a-InGaZnO (In:Ga:Zn = 1:3:2), Ga atom (neighbours O at 1.82, 1.85 and 1.86 Å; nearest metal Ga at 3.04 Å; 1.83 Å from the defect) with the most spin in its sphere at an O vacancy holding one H (charge 0; as H on metal; the missing O was bonded to 1 Ga and 3 Zn; nearest metals Zn at 1.4 Å, Ga at 1.8 Å, Ga at 3.2 Å, Zn at 3.4 Å and Ga at 3.6 Å) / r²SCAN (remark: not checked against measurements; a learned potential made the glass; this method's Ga and In couplings were 30 to 70% too small in two measured radicals; the isotropic part lacks core polarization; this form is never the stable one in HSE06) / A_iso(⁶⁹Ga): 1575 MHz / smallest-magnitude principal value of the ⁶⁹Ga hyperfine tensor: 1506 MHz / ⁶⁹Ga hyperfine coupling A_yy (intermediate-magnitude principal value): 1510 MHz / largest-magnitude ⁶⁹Ga A-tensor principal component: 1709 MHz
the gas-phase dissociative ionization e⁻ + BH2F → BH2⁺ + F + 2 e⁻ / CCSD(T)//ωB97X-D3(BJ) (remark: not checked against measurements) / thermochemical onset at 0 K: 15.48 eV
hydroxylated w-ZnO(0001) with a bridging OH coverage of 5.6 nm⁻², O atom (in C2H5O3Zn; bonded to 2 O) of the adsorbed product of the step O-ZnEt* + O3 → O-Zn(OOOEt)* (earlier: ZnEt2 binds at O-H and loses Et as C2H6), at a coverage of 0.92/nm² / r2SCAN ΔSCF on r2SCAN+rVV10 geometries (remark: its lab check passed, but had no case like this; the slab has an unscreened polarization field; the slab's own field lowers the top's lines by roughly 0.2 eV against the substrate's; the product may have lower forms; less sure, as electrons probably drifted into a level that the hole pulls down) / oxygen 1s ionisation energy referred to the adsorbate-free surface's vacuum level after calibration against a single measured line: 537.17 eV / O 1s BE shift from the substrate signal: 3.90 eV
Pt(PF3) on the silicon-terminated PtSi(011) surface, Miller index referred to axes b < a < c / r2SCAN+rVV10//rev-vdW-DF2 (remark: the same calculation in rev-vdW-DF2 missed its lab check) / E_form using solid Pt and HF, PH3 and H2 gases as references: -3.21 eV
inward transport of atomic hydrogen at the CoSi2 (111) facet terminated by silicon, 2.0 × 10¹⁴ H atoms/cm², from the preferred subsurface site in the top 2.58 Å to the preferred site 2.58–5.16 Å deep, tunneling not included / BEEF-vdW + harmonic transition-state theory on rescaled rev-vdW-DF2 geometries and vibrations (remark: not checked against measurements; the thin clean slab is slightly more stable with its upper planes slid) / base-10 logarithm of the rate constant in s⁻¹ at 200 °C: 10.8 / base-10 logarithm of the rate constant in s⁻¹ at 300 °C: 11.3 / base-10 logarithm of the rate constant in s⁻¹ at 400 °C: 11.6
LiRhGa2 [Fm-3m] / PBEsol + Boltzmann transport (remark: the same calculation in r2SCAN missed its lab check) / electron mean free path λ at 295 K, from the ρλ product and the phonon-limited resistivity: 4.95 nm / current-weighted electron MFP at 295 K: 5.23 nm
3C-carborundum [F-43m], Fe_i center, neutral charge state, spin moment 2 μ_B, defect density 1×10²⁰ cm⁻³ / PBEsol (partly with r2SCAN force constants) + T-matrix and Boltzmann transport (remark: the same calculation in r2SCAN missed its lab check; leaves out scattering by the defect's spin or reorientation; may not be converged in the phonon mesh; from a small supercell, whose images affect the defect strongly; the force constants are rough) / phonon thermal conductivity degradation (T = 300 K): 60 % / additional thermal resistivity at room temperature: 3.2 m K/kW
Al2O3 on cation-terminated In0.5Ga0.5As(001), Ga atom (bonded to 1 H at 1.55 Å, 1 O at 1.91 Å and 2 As at 2.46 to 2.58 Å; 0.5 Å into the In0.5Ga0.5As from the interface) in a stack / HSE06 (remark: one small model of the interface; the alloy is an ordered stand-in) / q_Ga (IAO, ground state): 0.43 e
boundary in a bicrystal of MnP-type NiSi twinned on (021) / LAK + Landauer transport (remark: the same calculation in r2SCAN missed its lab check on pure metals' clean boundaries) / RA: 2.62 fΩ m² / ⟨R⟩, average electron reflection probability: 59.7 % / areal Landauer conductance: 0.2275 ×10¹⁵ S/m²
amorphous TiO2 with 4.1 OH/nm², reaction O-H* + MoCl5 → O-MoCl4* + HCl at a full inhibitor layer of butylphosphonic acid (bound by BuPO3H2 + OH* → PC4H10O3* + H2O; 3.4 per nm²), cell footprint 1.46 nm², gas pressure set to 10 Pa / transition-state theory on optB88-vdW//r2SCAN+rVV10 (remark: not checked against measurements; from a constrained structure, not a true saddle; one patch of a glass that a learned potential made; with estimated vibrations) / base-10 logarithm of the unimolecular rate constant from the adsorbed state in s⁻¹ at 400 °C: -10.4
H_i in a-Ga-Zn-O (Ga:Zn = 5:1), 174-atom model no. 8, E_F = E_CBM, chemical potential from ½H2 / DD-PBE0 (remark: a learned potential made the glass; not checked against measurements) / site-minimum formation energy, charge +1: 0.35 eV / ΔE_f(q = -1) at the lowest-energy site, with q = -1 limited to the hydride: -0.24 eV / lowest formation energy over all sites for a hydroxyl next to two trapped electrons at charge -1: -0.34 eV
amorphous InGaZnO4 of low density (5.53 g/cm³), O atom (neighbours Ga at 1.81 Å (which has 4 O), Ga at 1.83 Å (4 O); 2.63 Å from the defect) at an O vacancy holding one H (charge +1; as H on metal; the missing O was bonded to 1 In, 2 Ga and 1 Zn; nearest metals Ga at 1.7 Å, In at 2.5 Å, Ga at 2.6 Å, Zn at 2.7 Å and Ga at 3.4 Å) / r²SCAN (remark: such values missed their lab check; a learned potential made the glass; the sign means little, as η is near 1) / ¹⁷O quadrupolar coupling constant C_Q: 5.11 MHz / asymmetry η_Q of the quadrupole coupling tensor: 0.98
pseudomorphic Al on 1L-WSe2 / PBEsol (remark: the same calculation in r2SCAN+rVV10 missed its lab check on wetting) / film growth energy per atom for ML 1 with unstrained bulk metal as the reference (negative sign = wetting): 1.26 eV / ΔE per atom for adding monolayer 2 from unstrained bulk metal: 0.31 eV / ΔE per atom for adding monolayer 3 from unstrained bulk metal: 0.17 eV / Δγ = (E_ML/sub − E_sub − N E_bulk)/A: 2.19 J m⁻² / binding energy per atom of the first monolayer relative to free atoms (positive = bound): 2.55 eV
Si–C bond cleavage by aqueous OH⁻ in the low-k organosilicate cluster model Si(OSiH3)(OH)2-CH3, plus 3 explicit H2O, etchant conc. 1 M, proceeding associatively / ωB97M-V/SMD//B3LYP-D4 (remark: this method missed its lab check; B3LYP-D4 and ωB97M-V disagree, so the saddle may be misplaced) / in vacuo electronic energy contribution to the free energy of activation at 25 °C: 115.2 kJ mol⁻¹ / continuum solvation contribution to the Gibbs energy of activation at 25 °C: 14.5 kJ mol⁻¹ / zero-point component ΔE_ZPE of the Gibbs activation energy at 25 °C: -4.4 kJ mol⁻¹ / thermal enthalpy component of the free energy barrier at 25 °C: -0.1 kJ mol⁻¹ / entropy correction (-TΔS) to the Gibbs activation energy at 25 °C: 0.3 kJ mol⁻¹
GeSi3 [P-4m2], W on Si's site, an ordered alloy, on the 1c site with 4 Si neighbours at a mean 2.36 Å / r2SCAN with HSE06 band edges (remark: spin-orbit coupling matters here, and is left out; less sure for a partly filled d or f shell; a charge may not be stable; this method missed its lab check) / trap level E_t − E_v (0/-): 0.83 eV / trap depth E_c − E_t (0/-): 0.09 eV
an isolated pair of neutral Li and Zr atoms, lowest electronic state found, positive if the Zr end is positive / scalar-relativistic r2SCAN / electric dipole moment at an internuclear distance of 0.8 Å: 2.95 D / electric dipole moment at an internuclear distance of 0.9 Å: 2.97 D / electric dipole moment at an internuclear distance of 1 Å: 2.78 D / electric dipole moment at an internuclear distance of 1.1 Å: 2.42 D / electric dipole moment at an internuclear distance of 1.2 Å: 2.00 D / electric dipole moment at an internuclear distance of 1.3 Å: 1.54 D
additional H atom in a-Mo2C, mean over sampled cells, zero-point vibrations neglected / PBEsol on rescaled r2SCAN geometries (remark: not checked against measurements; for H in metallic glasses such barriers are mostly above the measured ones; a learned potential made the glass) / per-atom activation energy of the permeation coefficient with H2 gas as the reference state: 0.45 eV / energy barrier to diffusion E_diff: 0.75 eV
rearranged, otherwise clean β-Ga2O3(010) slab with HCl adsorbed at an areal density of 15.3 nm⁻², periodic surface cell, 1.37 nm² in area / HSE06//r2SCAN+rVV10 (remark: a rebuilt layer, which a real surface needn't reach) / modification-induced vacuum level shift, measured against the potential deep inside the slab: -0.41 eV
the asymmetric 40.5° grain boundary (5 -14 3)/(-5 -13 6) (Σ23) in CsCl-type NiAl / r²SCAN / V_exc per unit area: 0.35 Å / minimum Al–Al separation: 2.51 Å / closest Al-Ni approach: 2.27 Å / minimum Ni–Ni separation: 2.35 Å
wet-etch step in which aqueous Cl⁻ breaks the Ti-N bond of Ti(OH)3-NHTi(OH)3 (a surface cluster model of surface-oxidized titanium nitride), explicit solvation by 3 further H2O, 1 mol dm⁻³ etchant, mechanism in which the metal first coordinates the new ligand / B3LYP-D4/C-PCM (remark: this method missed its lab check; a lower path may exist; the metal has fewer neighbors than in many solids, so may react far more easily than its film; the metal may hold too few waters; ωB97M-V's barriers on metals are below measured ones; forms with a further bridge, which can be much lower, were left out) / free-energy increase ΔG at 25 °C between the two states identified by ωB97M-V as setting the barrier: 117.8 kJ mol⁻¹
C2H2* → CHC* + H* on Ru(10-15) / harmonic transition-state theory on rev-vdW-DF2 (remark: this method missed its lab check on barriers) / log10(k_f/s⁻¹) at 200 °C: 12.5 / log10(k_f/s⁻¹) at 300 °C: 12.6 / log10(k_f/s⁻¹) at 400 °C: 12.7 / base-10 logarithm of the per-site reverse rate constant in s⁻¹ at 300 °C and unit coverages: 7.1 / log10 γ at 300 °C, γ = reaction probability per gas-surface collision: 0.0
bilayer of H-WSTe (Te-W-S from the bottom) on MoSe2 sliding from AbA BaB to AbA CbC stacking, stacking notation starts at the bottom, capitals mark anions, common in-plane lattice imposed on the layers / LDA (remark: not checked against measurements) / peak interlayer shear stress on sliding from AbA BaB stacking: 1097 MPa
wurtzite Al0.67Sc0.33N in which Be replaces 8.33% of the cations and O replaces 8.33% of the anions, fully relaxed, single Al28Sc16Be4N44O4 SQS, single domain / PBEsol (remark: not checked against measurements; functionals disagree widely) / e33: 2.76 C/m2
glassy AlF3, reaction Al(hfac)2* + F* → Al vacancy + AlF(hfac)2(g) at a top Al atom (originally bonded to 5 F), periodic surface cell, 1.39 nm² in area / rev-vdW-DF2//r2SCAN+rVV10 (remark: not checked against measurements; crowded by its periodic images; one site of one small amorphous model) / E_des of the etch product: 3.23 eV